{"formula": "beryllium- and silicon-codoped wurtzite AlN, with 25% and 25% of cation sites occupied, respectively", "case": "stress-free, one quasi-random Al24Be12Si12N48 cell, single domain", "xc": "hybrid DFT (HSE06)", "remark": "not checked against measurements", "elastic constant C11 [GPa]": 411, "elastic constant C12 [GPa]": 125, "elastic constant C13 [GPa]": 104, "elastic constant C33 [GPa]": 410, "elastic constant C44 [GPa]": 130}
{"formula": "the reaction NH* → H* + N* on Rh(111) precovered with 4.0 C per nm²", "case": "1.01 nm² cell", "xc": "harmonic transition-state theory on rev-vdW-DF2", "remark": "this method missed its lab check on clean surfaces' barriers; the layer rearranges into a higher form than its reference, and a lower one may exist", "log10 of the forward rate constant in s⁻¹ (200 °C)": 2.0, "log10 of the forward rate constant in s⁻¹ (300 °C)": 4.0, "log10 of the forward rate constant in s⁻¹ (400 °C)": 5.4}
{"formula": "the aqueous reaction HOOCCOOH + Zn(OH)(OZn(OH)(H2O)2)(H2O)2 → Zn(OH)(OC(O)(C(O)(OH)))(H2O)2 + Zn(OH)2(H2O)2", "case": "undissociated molecules at 1 mol/L in pure water, no explicit solvent", "xc": "LC-ωPBE-D3(BJ)/SMD//B3LYP-D4", "remark": "checked against only a few measurements", "Gibbs energy of reaction at 25 °C [kJ/mol]": -18.9}
{"formula": "clean Si(001)-2×1 at an in-plane strain of +1.5%", "case": "reaction C (second layer) + Si (top layer) → C (top layer) + Si (second layer) (direct exchange between the top two layers; the two bonded atoms swap places directly, with no adatom or vacancy to help), 2.44 nm² cell", "xc": "RPBE//r2SCAN+rVV10", "remark": "not checked against measurements", "reaction energy [eV]": -0.64}
{"formula": "alpha-quartz silica", "case": "substitutional N on the O site (N_O), net spin 1 μB at charge 0 and 0 μB at charge -1", "xc": "HISS", "remark": "such barriers missed their lab check, and real ones can be far lower", "classical capture barrier from the configuration-coordinate curves (electron capture at charge 0) [eV]": 1.63, "Marcus capture barrier (electron capture at charge 0) [eV]": 1.66, "classical capture barrier from the configuration-coordinate curves (hole capture at charge -1) [eV]": 2.06, "Marcus capture barrier (hole capture at charge -1) [eV]": 1.77}
{"formula": "amorphous Al2O3 with 7.2×10¹⁴ OH/cm²", "case": "AsH3 adsorbed, 1.11 nm² cell", "xc": "HSE06-D3(BJ)//r2SCAN+rVV10", "remark": "not checked against measurements; one patch of a glass that a learned potential made; the slab has a lower form", "molecular adsorption energy (negative if bound) [eV]": -0.48}
{"formula": "osmium", "sg": "P6_3/mmc", "case": "freestanding 0.41-nm-thick (11-20)-oriented thin film, 3 atomic layers, 300 K, current along [0001]", "xc": "RPBE on rescaled r2SCAN geometries", "remark": "not checked against measurements; functionals differ widely on its moments", "ballistic conductance per width (Fermi level shifted by -0.2 eV) [G₀/nm]": 6.68, "ballistic conductance per width (Fermi level shifted by -0.1 eV) [G₀/nm]": 6.99, "ballistic conductance per width (Fermi level shifted by +0.1 eV) [G₀/nm]": 7.83, "ballistic conductance per width (Fermi level shifted by +0.2 eV) [G₀/nm]": 8.10}
{"formula": "zirconia", "sg": "Pca2_1", "case": "Zn at an interstitial site (Zn_i)", "xc": "r2SCAN with HSE06 band edges", "remark": "a lower state may be missing; a further charge may be stable", "highest stable charge [e]": 2, "lowest stable charge [e]": 0.00}
{"formula": "organosilica glass (SiCOH) with equimolar CH3 and Si (model composition Si22C22O33H66)", "case": "reaction Si-O + NH3 → Si-NH2 + H-O of one molecule with one Si-O bond, at one 1.63 Å bond picked as typical, with the attacked Si bonded to 3 O and 1 C, and the leaving O to 2 Si at an angle of 133° to the bond", "xc": "PBE0-D3(BJ) on r2SCAN+rVV10 geometries", "remark": "barely checked against measurements; the glass is a bond-switching model; probably about 0.2 eV too low, to judge by coupled cluster on molecules", "transition-state energy (relative to the free gas and the empty glass) [eV]": 1.59, "activation barrier (from the molecule's lowest state beside the bond) [eV]": 1.70}
{"formula": "gas-phase oxidative insertion of Ir(cod)(acac) into H2 to form IrH2(cod)(acac)", "case": "acac: acetylacetonate, cod: 1,5-cyclooctadiene", "xc": "transition-state theory with Eckart tunneling on ωB97M-V//ωB97X-D3(BJ)", "remark": "this method missed its lab check on rates; may be far slower at low pressure", "log10 of the rate constant in cm³ molecule⁻¹ s⁻¹ (100 °C, high-pressure limit)": -19.5, "log10 of the rate constant in cm³ molecule⁻¹ s⁻¹ (200 °C, high-pressure limit)": -17.9, "log10 of the rate constant in cm³ molecule⁻¹ s⁻¹ (300 °C, high-pressure limit)": -16.9, "log10 of the rate constant in cm³ molecule⁻¹ s⁻¹ (400 °C, high-pressure limit)": -16.1}
{"formula": "electron-impact fragmentation of SiF3(NH3) gas into the cation SiF2(NH3)⁺ and the atomic anion F⁻", "xc": "B2GP-PLYP-D3(BJ)//ωB97X-D3(BJ)", "remark": "not checked against measurements", "thermochemical threshold energy at 0 K [eV]": 8.83}
{"formula": "SiO2/Si0.75Ge0.25(001) interface with the Si0.75Ge0.25 strained to Si", "case": "Si dangling bond (backed by two Si and one Ge, a model of the Pb1 centre) near the interface, 1.0 Å into the Si0.75Ge0.25 from interface 1, total charge 0, reaction: Si-H + H′2 → Si-H′ + HH′", "xc": "r2SCAN+rVV10", "remark": "one path at one site in one model; the same calculation in HSE06 missed its lab check", "energy of the initial state relative to the neutral passivated site alone and H2 in the gas [eV]": 0.02, "energy of the transition state relative to the neutral passivated site alone and H2 in the gas [eV]": 2.54, "energy of the final state relative to the neutral passivated site alone and H2 in the gas [eV]": -0.12}
{"formula": "the gas-phase dissociation GaCl2(OPh)⁻ → GaCl2⁻ + OPh", "xc": "ωB97M-V//ωB97X-D3(BJ)", "remark": "not checked against measurements", "dissociation energy at 0 K [eV]": 1.65}
{"formula": "monoclinic HfO2", "sg": "P21/c", "case": "S on O's site, on the O site with 3 Hf neighbours at a mean 2.08 Å, net spin 1 μB at charge +3 and 0 μB at charge +2", "xc": "HISS", "remark": "it has rearranged away from the named sites; one charge is never the lowest (negative U); such barriers missed their lab check, and real ones can be far lower", "Marcus capture barrier (electron capture at charge +3) [eV]": 2.31}
{"formula": "amorphous InGaZnO_x (In/Ga/Zn molar ratio 2/1/2)", "case": "In atom (bonded to 6 O; 3.02 Å from the defect) at interstitial H (charge -1; as a hydroxyl; nearest metals Ga at 2.4 Å, Zn at 2.4 Å, Zn at 2.6 Å, Zn at 2.7 Å and Zn at 2.9 Å)", "xc": "DFT (r2SCAN)", "remark": "such values missed their lab check, which had only other elements; a learned potential made the glass; metals trap two of the electrons, and in HSE06 such forms are almost never as stable as charge +1; includes a lasting rearrangement of the glass; the sign means little, as η is near 1", "quadrupole coupling C_Q of ¹¹⁵In [MHz]": 101, "field-gradient asymmetry η": 0.97}
{"formula": "the first transition state in the aqueous cleavage of the Ge-O bond of Ge(GeH3)3-OH (a cluster model of germanium) by HF2⁻", "case": "3 further explicit waters, etchant at 1 mol/L, associative path; at this point: Ge-F forms and 2 H transfers", "xc": "ωB97M-V/SMD//B3LYP-D4", "Ge-O Wiberg bond order (bond to the leaving group)": 0.41, "intrinsic atomic orbital charge on the central Ge [e]": 0.44, "intrinsic atomic orbital charge on the leaving O [e]": -0.79, "Ge-F Wiberg bond order (forming bond)": 0.27}
{"formula": "product-side complex in the gas-phase protolytic ligand exchange InCl3 + HI → InCl2I + HCl", "case": "singlet", "xc": "ωB97X-D3(BJ)", "H-Cl distance (bond that the reaction forms) [Å]": 1.29, "H-Cl Mayer bond order (bond that the reaction forms)": 0.93}
{"formula": "SnS-type GeSe monolayer", "case": "at -2% strain along the zigzag axis with the other axis held, relaxed from a polar start", "xc": "HSE06 on r2SCAN+rVV10 geometries", "remark": "not checked against measurements", "in-plane 2D polarization [pC/m]": 509, "effective charge of a metal atom over its polar displacement [e]": 4.8}
{"formula": "oxidation of the Si-Si bond in the silicon cluster model Si(SiH3)F2-SiH3 by H2SO5 in aqueous solution", "case": "3 further explicit waters, etchant at 1 mol/L, its parts already together, multistep oxidation", "xc": "ωB97M-V/SMD//B3LYP-D4", "remark": "this method missed its lab check; the change with temperature is unreliable", "Gibbs energy barrier at 80 °C (largest rise from the reactants or any minimum reached first) [kJ/mol]": 87.4, "log10 of the Eyring rate per bond in s⁻¹ (80 °C, 1 mol/L of preassociated etchant)": -0.1, "Gibbs energy barrier at 130 °C (largest rise from the reactants or any minimum reached first) [kJ/mol]": 97.5, "log10 of the Eyring rate per bond in s⁻¹ (130 °C, 1 mol/L of preassociated etchant)": 0.3}
{"formula": "an adlayer of CH on Si-terminated tetragonal MoSi2(112)", "case": "1.24 nm² cell", "xc": "rev-vdW-DF2", "remark": "the surface itself rearranges", "work function (10.5 per nm²) [eV]": 3.92, "mean Bader charge per adsorbate (10.5 per nm²) [e]": -1.80, "work function (12.1 per nm²) [eV]": 3.97, "mean Bader charge per adsorbate (12.1 per nm²) [e]": -1.79}
{"formula": "titanium disilicide", "sg": "Fddd", "case": "substitutional Al on the Ti site (Al_Ti)", "xc": "DFT (r2SCAN)", "Bader charge of Al [e]": 1.80, "magnetic moment of Al [μB]": 0.0, "relaxation volume [Å³]": 1.5, "shortest Al-Si distance [Å]": 2.60, "shortest Al-Ti distance [Å]": 3.18}
{"formula": "Mo3P", "sg": "I-42m", "xc": "rev-vdW-DF2", "highest phonon frequency, without LO-TO splitting [cm-1]": 425, "zero-point energy [eV/atom]": 0.040, "vibrational entropy at 298 K per mole of formula units [J/(mol K)]": 111.2}
{"formula": "gaseous AlH(iPr)⁻", "case": "singlet, anion of: hydrido(isopropyl)aluminium", "xc": "ωB97X-D3(BJ)", "Hirshfeld charge on the Al atom [e]": -0.28, "Hirshfeld charge on the lone H on the central Al [e]": -0.26, "Hirshfeld charge on the isopropyl ligand [e]": -0.46}
{"formula": "GeH4 + AlCl3 → GeH3Cl + AlHCl2 (gas-phase ligand exchange)", "xc": "r2SCAN-D4//ωB97X-D3(BJ)", "remark": "not checked against measurements", "reaction enthalpy at 298 K [kJ/mol]": 84.1}
{"formula": "reaction RuO(dmpd)* → RuO* + dmpd* on Ru(0001)", "case": "dmpd: 2,4-dimethylpentadienyl", "xc": "r2SCAN+rVV10//rev-vdW-DF2", "remark": "this method puts whole depositions too far uphill", "reaction energy (each species adsorbed separately) [eV]": 0.03}
{"formula": "beta-ZrF4 (100)", "case": "reaction Zr(C2H5)2* + F* + C2H6(g) → Zr(C2H5)3* + HF(g) at a top Zr atom (originally bonded to 6 F), 1.54 nm² cell", "xc": "rev-vdW-DF2//r2SCAN+rVV10", "remark": "not checked against measurements", "reaction energy of the ligand's uptake [eV]": 3.31}
{"formula": "ruthenium monosilicide", "sg": "Pm-3m", "case": "freestanding 0.44-nm-thick (100)-oriented thin film, 3 atomic layers, both faces Si-terminated, 300 K, current along [010]", "xc": "RPBE on rescaled r2SCAN geometries", "remark": "not checked against measurements", "ballistic conductance per width (Fermi level shifted by -0.2 eV) [G₀/nm]": 5.18, "ballistic conductance per width (Fermi level shifted by -0.1 eV) [G₀/nm]": 5.03, "ballistic conductance per width (Fermi level shifted by +0.1 eV) [G₀/nm]": 5.38, "ballistic conductance per width (Fermi level shifted by +0.2 eV) [G₀/nm]": 5.27}
{"formula": "amorphous InGaZnO_x (In/Ga/Zn molar ratio 2/1/1)", "case": "In atom (bonded to 6 O; 3.90 Å from the defect) at an O vacancy holding one H (charge -1; as H on metal; the missing O was bonded to 3 In and 1 Ga; nearest metals In at 1.8 Å, In at 2.4 Å, Ga at 2.6 Å, In at 3.5 Å and In at 3.6 Å)", "xc": "DFT (r2SCAN)", "remark": "not checked against measurements; a learned potential made the glass; it may ionize in a larger cell; metals trap two of the electrons, and in HSE06 such forms are almost never as stable as charge +1; includes a lasting rearrangement of the glass; without the cell's charged background, about 0.2 eV higher per unit of positive charge; with the core hole its sign may differ", "initial-state In 1s binding-energy shift (relative to its element's mean in the defect-free film) [eV]": 0.06, "initial-state In 1s binding-energy shift (relative to the same atom without the defect) [eV]": -0.07}
{"formula": "gaseous W(NH2)", "case": "name: amidotungsten", "xc": "binary-encounter-Bethe (BEB) theory on Hartree-Fock orbitals with an ωB97M-V threshold", "remark": "not checked against measurements; Hartree-Fock's electronic state may differ from DFT's; a ground state's spin is unsure", "total electron-impact ionization cross section at 8 eV [Å²]": 0.307, "total electron-impact ionization cross section at 10 eV [Å²]": 1.01, "total electron-impact ionization cross section at 12 eV [Å²]": 2.00, "total electron-impact ionization cross section at 15 eV [Å²]": 3.41, "total electron-impact ionization cross section at 20 eV [Å²]": 5.22, "total electron-impact ionization cross section at 30 eV [Å²]": 7.29}
{"formula": "gas-phase reaction YF → Y + F", "xc": "PBE0-D3(BJ)", "Y-F distance to the leaving ligand in the reactant [Å]": 1.920, "total Wiberg-Mayer bond order to the leaving ligand": 0.95, "relaxed force constant of the bond that breaks [N/m]": 369, "Bader charge on the leaving ligand in the reactant [e]": -0.77, "electronic dissociation energy to unrelaxed fragments [kJ/mol]": 658}
{"formula": "gas-phase reaction Zn(iBu)Cl → ZnHCl + Me2C=CH2", "xc": "ωB97M-V//PBE0-D3(BJ)", "remark": "not checked against measurements", "reaction enthalpy at 298 K [kJ/mol]": 91.3, "Gibbs energy of reaction at 298 K and 1 bar [kJ/mol]": 46, "Gibbs energy of reaction at 500 K and 1 bar [kJ/mol]": 13, "Gibbs energy of reaction at 700 K and 1 bar [kJ/mol]": -20}
{"formula": "gallium nitride", "case": "substitutional Sc on the Ga site (Sc_Ga), neutral, 1e20 defects/cm³", "xc": "PBEsol (partly with r2SCAN force constants) + T-matrix and Boltzmann transport", "remark": "the same calculation in r2SCAN missed its lab check; from a small supercell, whose images affect the defect strongly", "mean phonon-defect scattering rate from the mass change alone (1 THz) [ns⁻¹]": 0.0060, "mean phonon-defect scattering rate from the mass change alone (1.5 THz) [ns⁻¹]": 0.031, "mean phonon-defect scattering rate from the mass change alone (2 THz) [ns⁻¹]": 0.099, "mean phonon-defect scattering rate from the mass change alone (3 THz) [ns⁻¹]": 0.55, "mean phonon-defect scattering rate from the mass change alone (4 THz) [ns⁻¹]": 2.6, "mean phonon-defect scattering rate from the mass change alone (6 THz) [ns⁻¹]": 19}